Computed values

| formula | space group | functional | result |
|---|---|---|---|
| V$_6$FeCo | P4/mmm | r²SCAN | mean Bader basin volume (V) 11.5 Å³; mean Bader basin volume (Fe) 15.3 Å³; mean Bader basin volume (Co) 15.4 Å³ |
| Ba6AsS2I3 | C2/m | r2SCAN+rVV10 | mean Bader basin volume (Ba) 30.0 Å³; mean Bader basin volume (As) 46.0 Å³; mean Bader basin volume (S) 37.5 Å³; mean Bader basin volume (I) 51.3 Å³ |
| C16H15CdClN2O2S | P-1 | r2SCAN+rVV10 | mean Bader basin volume (Cl) 32.4 Å³ |
| V6CrMn | Amm2 | r²SCAN | mean Bader basin volume (V) 12.3 Å³; mean Bader basin volume (Cr) 14.5 Å³; mean Bader basin volume (Mn) 15.6 Å³ |
| SiBiP | Cc | r2SCAN+rVV10 | mean Bader basin volume (Si) 12.6 Å³; mean Bader basin volume (Bi) 33.6 Å³; mean Bader basin volume (P) 28.4 Å³ |
| Cs$_2$MnSnCl$_6$ | Fm$\bar{3}$m | r2SCAN+U+rVV10 | mean Bader basin volume (Cs) 38.3 Å³; mean Bader basin volume (Mn) 11.1 Å³; mean Bader basin volume (Sn) 20.8 Å³; mean Bader basin volume (Cl) 31.6 Å³ |
| CaIn$_2$I$_8$ | C2/m | r2SCAN+rVV10 | mean Bader basin volume (Ca) 14.6 Å³; mean Bader basin volume (In) 21.6 Å³; mean Bader basin volume (I) 51.7 Å³ |
| Sr$_5$Ga$_2$P$_6$ | Pbam | r2SCAN+rVV10 | mean Bader basin volume (Sr) 18.9 Å³; mean Bader basin volume (Ga) 16.9 Å³; mean Bader basin volume (P) 32.6 Å³ |
| K3NaP2O6F2 | P-3m1 | r²SCAN | mean Bader basin volume (K) 19.1 Å³; mean Bader basin volume (Na) 8.2 Å³; mean Bader basin volume (P) 2.9 Å³; mean Bader basin volume (O) 17.5 Å³; mean Bader basin volume (F) 16.3 Å³ |
| Fr2KInBi2 | Ibam | r2SCAN+rVV10 | mean Bader basin volume (Fr) 50.7 Å³; mean Bader basin volume (K) 23.1 Å³; mean Bader basin volume (In) 28.0 Å³; mean Bader basin volume (Bi) 57.9 Å³ |
| Sc$_8$Cu$_2$Ga | C2/m | r²SCAN | mean Bader basin volume (Sc) 17.5 Å³; mean Bader basin volume (Cu) 25.2 Å³; mean Bader basin volume (Ga) 32.4 Å³ |
| Pr$_3$MnBi$_5$ | P6$_3$/mcm | r2SCAN+rVV10 | mean Bader basin volume (Pr) 22.9 Å³; mean Bader basin volume (Mn) 15.1 Å³; mean Bader basin volume (Bi) 35.7 Å³ |
| La$_7$Y | P$\bar{6}$m2 | r²SCAN | mean Bader basin volume (La) 38.3 Å³; mean Bader basin volume (Y) 35.6 Å³ |
| Dy$_2$InGe$_2$ | P4/mbm | r²SCAN | mean Bader basin volume (Dy) 17.9 Å³; mean Bader basin volume (In) 26.7 Å³; mean Bader basin volume (Ge) 25.0 Å³ |
| AgMg2GeSe4 | I-42m | r2SCAN+rVV10 | mean Bader basin volume (Ag) 24.0 Å³; mean Bader basin volume (Mg) 6.9 Å³; mean Bader basin volume (Ge) 19.5 Å³; mean Bader basin volume (Se) 38.3 Å³ |
| Ba12RhAu6 | R-3 | r²SCAN | mean Bader basin volume (Ba) 37.5 Å³; mean Bader basin volume (Rh) 43.7 Å³; mean Bader basin volume (Au) 53.4 Å³ |